pair of neutral Zr and Nb atoms in vacuum, lowest unrestricted SCF solution located
functional: scalar-relativistic MP2
remark: less sure, as one determinant describes the pair poorly; unlike r2SCAN's
difference between the numbers of majority- and minority-spin electrons at 2 Å: 1

pair of neutral Ge and Ba atoms in vacuum, lowest unrestricted SCF solution located
functional: scalar-relativistic r2SCAN
remark: spin-contaminated, so the true ground state's may differ
difference between the numbers of majority- and minority-spin electrons at 0.45 Å: 0.00

pair of neutral H and Hf atoms in vacuum, lowest unrestricted SCF solution located
functional: scalar-relativistic r2SCAN
remark: spin-contaminated, so the true ground state's may differ
difference between the numbers of majority- and minority-spin electrons at 1.2 Å: 1
difference between the numbers of majority- and minority-spin electrons at 1.3 Å: 1
difference between the numbers of majority- and minority-spin electrons at 1.4 Å: 1

pair of neutral Cr and Au atoms in vacuum, lowest unrestricted SCF solution located
functional: scalar-relativistic r2SCAN
difference between the numbers of majority- and minority-spin electrons at 1.3 Å: 3
difference between the numbers of majority- and minority-spin electrons at 1.4 Å: 5
difference between the numbers of majority- and minority-spin electrons at 1.5 Å: 5
difference between the numbers of majority- and minority-spin electrons at 1.6 Å: 5
difference between the numbers of majority- and minority-spin electrons at 1.8 Å: 5
difference between the numbers of majority- and minority-spin electrons at 2 Å: 5

pair of neutral Ta atoms in vacuum, lowest unrestricted SCF solution located
functional: scalar-relativistic r2SCAN
difference between the numbers of majority- and minority-spin electrons at 1 Å: 0.00
difference between the numbers of majority- and minority-spin electrons at 1.1 Å: 0.00
difference between the numbers of majority- and minority-spin electrons at 1.2 Å: 0.00
difference between the numbers of majority- and minority-spin electrons at 1.3 Å: 0.00
difference between the numbers of majority- and minority-spin electrons at 1.4 Å: 0.00
difference between the numbers of majority- and minority-spin electrons at 1.5 Å: 0.00

pair of neutral Mg and Xe atoms in vacuum, lowest unrestricted SCF solution located
functional: scalar-relativistic Hartree-Fock
remark: unlike r2SCAN's
difference between the numbers of majority- and minority-spin electrons at 0.4 Å: 4
difference between the numbers of majority- and minority-spin electrons at 0.5 Å: 4

an isolated pair of neutral Ni and Mo atoms, lowest electronic state found, spin-unrestricted
functional: scalar-relativistic r2SCAN
remark: spin-contaminated, so the true ground state's may differ
difference between the numbers of majority- and minority-spin electrons at 2 Å: 4
difference between the numbers of majority- and minority-spin electrons at 2.2 Å: 4

pair of neutral Cl and Zn atoms in vacuum, lowest unrestricted SCF solution located
functional: scalar-relativistic r2SCAN
difference between the numbers of majority- and minority-spin electrons at 1.1 Å: 1
difference between the numbers of majority- and minority-spin electrons at 1.2 Å: 1
difference between the numbers of majority- and minority-spin electrons at 1.3 Å: 1
difference between the numbers of majority- and minority-spin electrons at 1.4 Å: 1
difference between the numbers of majority- and minority-spin electrons at 1.5 Å: 1
difference between the numbers of majority- and minority-spin electrons at 1.6 Å: 1

pair of neutral Na and Ca atoms in vacuum, lowest unrestricted SCF solution located
functional: scalar-relativistic r2SCAN
remark: spin-contaminated, so the true ground state's may differ
difference between the numbers of majority- and minority-spin electrons at 0.45 Å: 1

an isolated pair of neutral Ta and Ir atoms, lowest electronic state found, spin-unrestricted
functional: scalar-relativistic LDA
remark: unlike r2SCAN's
difference between the numbers of majority- and minority-spin electrons at 0.45 Å: 0.00
difference between the numbers of majority- and minority-spin electrons at 1.3 Å: 0.00
difference between the numbers of majority- and minority-spin electrons at 1.8 Å: 0.00
difference between the numbers of majority- and minority-spin electrons at 2 Å: 0.00

pair of neutral La and Pt atoms in vacuum, lowest unrestricted SCF solution located
functional: scalar-relativistic r2SCAN
difference between the numbers of majority- and minority-spin electrons at 1.6 Å: 1
difference between the numbers of majority- and minority-spin electrons at 1.8 Å: 1
difference between the numbers of majority- and minority-spin electrons at 2 Å: 1
difference between the numbers of majority- and minority-spin electrons at 2.2 Å: 1

pair of neutral Ti and Hg atoms in vacuum, lowest unrestricted SCF solution located
functional: scalar-relativistic r2SCAN
difference between the numbers of majority- and minority-spin electrons at 2.2 Å: 4
difference between the numbers of majority- and minority-spin electrons at 2.4 Å: 4
difference between the numbers of majority- and minority-spin electrons at 2.6 Å: 4

pair of neutral Ge and Sb atoms in vacuum, lowest unrestricted SCF solution located
functional: scalar-relativistic r2SCAN
difference between the numbers of majority- and minority-spin electrons at 0.8 Å: 1
difference between the numbers of majority- and minority-spin electrons at 0.9 Å: 1
difference between the numbers of majority- and minority-spin electrons at 1 Å: 1
difference between the numbers of majority- and minority-spin electrons at 1.1 Å: 1
difference between the numbers of majority- and minority-spin electrons at 1.2 Å: 1
difference between the numbers of majority- and minority-spin electrons at 1.3 Å: 1

pair of neutral Br and La atoms in vacuum, lowest unrestricted SCF solution located
functional: scalar-relativistic LDA
remark: unlike r2SCAN's
difference between the numbers of majority- and minority-spin electrons at 0.35 Å: 0.00
difference between the numbers of majority- and minority-spin electrons at 0.45 Å: 0.00
difference between the numbers of majority- and minority-spin electrons at 1.3 Å: 2
difference between the numbers of majority- and minority-spin electrons at 1.6 Å: 0.00
difference between the numbers of majority- and minority-spin electrons at 1.8 Å: 0.00
difference between the numbers of majority- and minority-spin electrons at 2 Å: 0.00

pair of neutral Li and Ar atoms in vacuum, lowest unrestricted SCF solution located
functional: scalar-relativistic LDA
remark: unlike r2SCAN's
difference between the numbers of majority- and minority-spin electrons at 0.05 Å: 1
difference between the numbers of majority- and minority-spin electrons at 0.125 Å: 1

pair of neutral Se and Br atoms in vacuum, lowest unrestricted SCF solution located
functional: scalar-relativistic r2SCAN
difference between the numbers of majority- and minority-spin electrons at 0.7 Å: 1
difference between the numbers of majority- and minority-spin electrons at 0.8 Å: 1
difference between the numbers of majority- and minority-spin electrons at 0.9 Å: 1
difference between the numbers of majority- and minority-spin electrons at 1 Å: 1
difference between the numbers of majority- and minority-spin electrons at 1.1 Å: 1
difference between the numbers of majority- and minority-spin electrons at 1.2 Å: 1

pair of neutral O and Sn atoms in vacuum, lowest unrestricted SCF solution located
functional: scalar-relativistic r2SCAN
difference between the numbers of majority- and minority-spin electrons at 1.1 Å: 0.00
difference between the numbers of majority- and minority-spin electrons at 1.2 Å: 0.00
difference between the numbers of majority- and minority-spin electrons at 1.3 Å: 0.00
difference between the numbers of majority- and minority-spin electrons at 1.4 Å: 0.00
difference between the numbers of majority- and minority-spin electrons at 1.5 Å: 0.00
difference between the numbers of majority- and minority-spin electrons at 1.6 Å: 0.00

pair of neutral S and Kr atoms in vacuum, lowest unrestricted SCF solution located
functional: scalar-relativistic CCSD(T)
remark: unlike r2SCAN's
difference between the numbers of majority- and minority-spin electrons at 2.4 Å: 0.00

pair of neutral Co and Tc atoms in vacuum, lowest unrestricted SCF solution located
functional: scalar-relativistic r2SCAN
difference between the numbers of majority- and minority-spin electrons at 0.25 Å: 2
difference between the numbers of majority- and minority-spin electrons at 0.3 Å: 0.00
difference between the numbers of majority- and minority-spin electrons at 0.35 Å: 2
difference between the numbers of majority- and minority-spin electrons at 0.4 Å: 2
difference between the numbers of majority- and minority-spin electrons at 0.45 Å: 2
difference between the numbers of majority- and minority-spin electrons at 0.5 Å: 2

pair of neutral Zr and Lu atoms in vacuum, lowest unrestricted SCF solution located
functional: scalar-relativistic ωB97M-V
remark: unlike r2SCAN's
difference between the numbers of majority- and minority-spin electrons at 1.6 Å: 1
difference between the numbers of majority- and minority-spin electrons at 2.2 Å: 1
difference between the numbers of majority- and minority-spin electrons at 2.4 Å: 1

pair of neutral Ag and Ba atoms in vacuum, lowest unrestricted SCF solution located
functional: scalar-relativistic ωB97M-V
remark: unlike r2SCAN's
difference between the numbers of majority- and minority-spin electrons at 0.6 Å: 5
difference between the numbers of majority- and minority-spin electrons at 0.7 Å: 5

pair of neutral Zr and Cd atoms in vacuum, lowest unrestricted SCF solution located
functional: scalar-relativistic ωB97M-V
remark: unlike r2SCAN's
difference between the numbers of majority- and minority-spin electrons at 0.5 Å: 4
difference between the numbers of majority- and minority-spin electrons at 2.8 Å: 2

pair of neutral Ga and Y atoms in vacuum, lowest unrestricted SCF solution located
functional: scalar-relativistic ωB97M-V
remark: unlike r2SCAN's
difference between the numbers of majority- and minority-spin electrons at 0.9 Å: 0.00
difference between the numbers of majority- and minority-spin electrons at 2.2 Å: 2

an isolated pair of neutral Br and Pb atoms, lowest electronic state found, spin-unrestricted
functional: scalar-relativistic r2SCAN
difference between the numbers of majority- and minority-spin electrons at 0.8 Å: 1
difference between the numbers of majority- and minority-spin electrons at 0.9 Å: 1
difference between the numbers of majority- and minority-spin electrons at 1 Å: 1
difference between the numbers of majority- and minority-spin electrons at 1.1 Å: 1
difference between the numbers of majority- and minority-spin electrons at 1.2 Å: 1
difference between the numbers of majority- and minority-spin electrons at 1.3 Å: 1

an isolated pair of neutral S and Mo atoms, lowest electronic state found, spin-unrestricted
functional: scalar-relativistic r2SCAN
difference between the numbers of majority- and minority-spin electrons at 1.1 Å: 0.00
difference between the numbers of majority- and minority-spin electrons at 1.2 Å: 2
difference between the numbers of majority- and minority-spin electrons at 1.3 Å: 2
difference between the numbers of majority- and minority-spin electrons at 1.8 Å: 4
difference between the numbers of majority- and minority-spin electrons at 2 Å: 4

pair of neutral Na and Ag atoms in vacuum, lowest unrestricted SCF solution located
functional: scalar-relativistic r2SCAN
difference between the numbers of majority- and minority-spin electrons at 1.3 Å: 0.00
difference between the numbers of majority- and minority-spin electrons at 1.4 Å: 0.00
difference between the numbers of majority- and minority-spin electrons at 1.5 Å: 0.00
difference between the numbers of majority- and minority-spin electrons at 1.6 Å: 0.00
difference between the numbers of majority- and minority-spin electrons at 1.8 Å: 0.00
difference between the numbers of majority- and minority-spin electrons at 2 Å: 0.00

pair of neutral I and Pt atoms in vacuum, lowest unrestricted SCF solution located
functional: scalar-relativistic r2SCAN
difference between the numbers of majority- and minority-spin electrons at 0.9 Å: 1
difference between the numbers of majority- and minority-spin electrons at 1 Å: 1
difference between the numbers of majority- and minority-spin electrons at 1.1 Å: 1
difference between the numbers of majority- and minority-spin electrons at 1.2 Å: 1
difference between the numbers of majority- and minority-spin electrons at 1.3 Å: 1
difference between the numbers of majority- and minority-spin electrons at 1.4 Å: 1

pair of neutral Ne and Os atoms in vacuum, lowest unrestricted SCF solution located
functional: scalar-relativistic LDA
remark: unlike r2SCAN's
difference between the numbers of majority- and minority-spin electrons at 1.8 Å: 2

an isolated pair of neutral B and Sr atoms, lowest electronic state found, spin-unrestricted
functional: scalar-relativistic MP2
remark: unlike r2SCAN's
difference between the numbers of majority- and minority-spin electrons at 1.8 Å: 1

pair of neutral Au and Tl atoms in vacuum, lowest unrestricted SCF solution located
functional: scalar-relativistic PBE0
remark: unlike r2SCAN's
difference between the numbers of majority- and minority-spin electrons at 0.5 Å: 2

pair of neutral Ne and Co atoms in vacuum, lowest unrestricted SCF solution located
functional: scalar-relativistic r2SCAN
difference between the numbers of majority- and minority-spin electrons at 1 Å: 1
difference between the numbers of majority- and minority-spin electrons at 1.1 Å: 1
difference between the numbers of majority- and minority-spin electrons at 1.2 Å: 1
difference between the numbers of majority- and minority-spin electrons at 1.3 Å: 1
difference between the numbers of majority- and minority-spin electrons at 1.5 Å: 3
difference between the numbers of majority- and minority-spin electrons at 1.6 Å: 3

pair of neutral Fe and Ba atoms in vacuum, lowest unrestricted SCF solution located
functional: scalar-relativistic r2SCAN
difference between the numbers of majority- and minority-spin electrons at 0.9 Å: 0.00
difference between the numbers of majority- and minority-spin electrons at 1 Å: 0.00
difference between the numbers of majority- and minority-spin electrons at 1.1 Å: 0.00
difference between the numbers of majority- and minority-spin electrons at 1.2 Å: 0.00
difference between the numbers of majority- and minority-spin electrons at 1.3 Å: 0.00
difference between the numbers of majority- and minority-spin electrons at 1.4 Å: 0.00